DFT results

r2SCAN predicts that SmAgGa₃ [I4̄m2, no. 119] has a density of states within about 0.2 eV of the Fermi energy of 0.866 states/eV per atom, a spin polarization around the Fermi energy of 65.95 % and a largest atomic spin magnetic moment of 5.364 μ_B.
PBE+D3(BJ) gives CuSnO2 [P4mm] (+3% uniaxial strain along [100], other dimensions held) a density of states within about 0.2 eV of the Fermi energy of 0.495 states/eV per atom, a mean carrier speed at the Fermi energy of 3.016 10⁵ m/s and a longitudinal stress in uniaxial tension (+) or compression (−) of 4.303 GPa.
RPBE predicts that LaYRu₄Sb₄ [C2/m, no. 12] has a density of states within about 0.2 eV of the Fermi energy of 0.470 states/eV per atom.
PBE predicts that Hf₂ZrC₃ [P3̄m1, no. 164] (in the unit cell of Hf₂TiC₃) has a density of states within about 0.2 eV of the Fermi energy of 0.135 states/eV per atom.
vdW-DF gives YAg2P2 [I4/mmm] a density of states within about 0.2 eV of the Fermi energy of 0.440 states/eV per atom.
SCAN predicts that Ag₃Cu₂In [P6̄m2, no. 187] (biaxial ε∥ = +3%, (0001) plane) has a density of states within about 0.2 eV of the Fermi energy of 0.273 states/eV per atom.
LDA predicts that Ti [Im-3m] has a density of states within about 0.2 eV of the Fermi energy of 2.014 states/eV per atom and a mean carrier speed at the Fermi energy of 3.273 10⁵ m/s.
WC gives Pb₃GeSn₂ [P3m1, no. 156] (under 4 GPa pressure) a density of states within about 0.2 eV of the Fermi energy of 0.163 states/eV per atom.
PBEsol predicts that ordered Ti₀.₅Hf₀.₅Si [Pmm2, no. 25] (in the unit cell of TiTaSi₂) has a density of states within about 0.2 eV of the Fermi energy of 0.563 states/eV per atom and a mean carrier speed at the Fermi energy of 4.008 10⁵ m/s.
r2SCAN gives ordered Mg₀.₅Cd₀.₂₅Zn₀.₂₅O [P4mm, no. 99] a density of states within about 0.2 eV of the Fermi energy of 0.021 states/eV per atom.
r2SCAN gives Cu₂In₅ [I4/mmm, no. 139] (under 8 GPa pressure) a density of states within about 0.2 eV of the Fermi energy of 0.378 states/eV per atom.
PBE gives Pb2NbRuO6 [P4/mmm] (-2.25% biaxial strain in the (001) plane) a density of states within about 0.2 eV of the Fermi energy of 0.254 states/eV per atom, a spin polarization around the Fermi energy of -44.72 %, a largest atomic spin magnetic moment of 0.826 μ_B, an elastic strain energy of 16.91 meV per atom and a ⟨σ∥⟩ (tension positive) of -9.213 GPa.
PBEsol predicts that SrCu₂As₂ [P3̄m1, no. 164] has a density of states within about 0.2 eV of the Fermi energy of 0.659 states/eV per atom.
WC predicts that CaMn₂P₂ [P3̄m1, no. 164] has a density of states within about 0.2 eV of the Fermi energy of 0.665 states/eV per atom, a spin polarization around the Fermi energy of 13.79 % and a largest atomic spin magnetic moment of 1.662 μ_B.
LDA gives Ni₆GaSn [P6̄m2, no. 187] (remark: doubtful) a density of states within about 0.2 eV of the Fermi energy of 0.731 states/eV per atom.
rev-vdW-DF2 predicts that TiTaS₂Te₂ [P6̄m2, no. 187] (under 1 GPa pressure) has a density of states within about 0.2 eV of the Fermi energy of 0.838 states/eV per atom.
WC predicts that Cr (chromium metal) [Im3̄m, no. 229] has a density of states within about 0.2 eV of the Fermi energy of 0.683 states/eV per atom and a mean carrier speed at the Fermi energy of 5.472 10⁵ m/s.
LDA gives NiAs-type nickel bismuthide (biaxial ε∥ = -0.8%, (112̄0) plane) a density of states within about 0.2 eV of the Fermi energy of 0.647 states/eV per atom.
PBE predicts that NbO₂ (niobium dioxide) [I4₁/amd, no. 141] (biaxial ε∥ = +3%, (001) plane) has a density of states within about 0.2 eV of the Fermi energy of 0.337 states/eV per atom, an elastic strain energy of 40.10 meV per atom and a ⟨σ∥⟩ (tension positive) of 16.12 GPa.
vdW-DF-cx gives ZrTi₂VC₄ [Pmmm, no. 47] a density of states within about 0.2 eV of the Fermi energy of 0.311 states/eV per atom.
WC predicts that Co₂AgPd [P2/m, no. 10] (+1% strain applied along the [001] axis) has a density of states within about 0.2 eV of the Fermi energy of 1.180 states/eV per atom, a mean carrier speed at the Fermi energy of 2.789 10⁵ m/s, a spin polarization around the Fermi energy of -74.75 % and a largest atomic spin magnetic moment of 1.809 μ_B.
LDA gives ordered Si₀.₅Ge₀.₂₅Sn₀.₂₅ [R3m, no. 160] (biaxial ε∥ = -3%, (101̄0) plane) a density of states within about 0.2 eV of the Fermi energy of 0.082 states/eV per atom.
PBEsol gives ordered Zn₀.₅Cd₀.₅ [Pm3̄m, no. 221] (under 1 GPa pressure) a density of states within about 0.2 eV of the Fermi energy of 0.384 states/eV per atom and a mean carrier speed at the Fermi energy of 14.41 10⁵ m/s.
PBEsol predicts that Ti2Ni2GeSi3 [Pm] (+1% biaxial strain in the (001) plane) has a density of states within about 0.2 eV of the Fermi energy of 0.639 states/eV per atom.
r2SCAN predicts that Sr₂GaMnO₅F [Pmmm, no. 47] (remark: not the ground state; doubtful) has a density of states within about 0.2 eV of the Fermi energy of 0.040 states/eV per atom and a spin polarization around the Fermi energy of -12.48 %.
PW91 predicts that Mn₃Co₂Ni [P4/mmm, no. 123] has a density of states within about 0.2 eV of the Fermi energy of 0.785 states/eV per atom, a spin polarization around the Fermi energy of 59.54 % and a largest atomic spin magnetic moment of 3.223 μ_B.
PBE+SOC gives L12 Pt₃Zn a density of states within about 0.2 eV of the Fermi energy of 0.900 states/eV per atom.
AM05 predicts that Mg₂AuGe [F4̄3m, no. 216] (in the unit cell of Mg₂CuGe) has a density of states within about 0.2 eV of the Fermi energy of 0.497 states/eV per atom and a mean carrier speed at the Fermi energy of 7.984 10⁵ m/s.
PBEsol predicts that ordered Ta₀.₅Nb₀.₅Ir [P4/mmm, no. 123] (biaxial ε∥ = +0.8%, (001) plane) has a density of states within about 0.2 eV of the Fermi energy of 0.780 states/eV per atom, an elastic strain energy of 2.619 meV per atom and a ⟨σ∥⟩ (tension positive) of 3.667 GPa.
r2SCAN gives K₂AgTlI₆ [Fm3̄m, no. 225] (under 2 GPa pressure) a density of states within about 0.2 eV of the Fermi energy of 0.225 states/eV per atom.
PBEsol predicts that Ag₃Cd [P6₃/mmc, no. 194] (+1.5% strain applied along the [0001] axis) has a density of states within about 0.2 eV of the Fermi energy of 0.232 states/eV per atom, an elastic strain energy of 1.741 meV per atom and a longitudinal stress in uniaxial tension (+) or compression (−) of 2.363 GPa.
PBEsol predicts that HfZr₄CN₄ [Imm2, no. 44] (+2.25% shear deformation between [100] and [001]) has a density of states within about 0.2 eV of the Fermi energy of 0.309 states/eV per atom, an elastic strain energy of 4.294 meV per atom and a tangential stress of 5.162 GPa.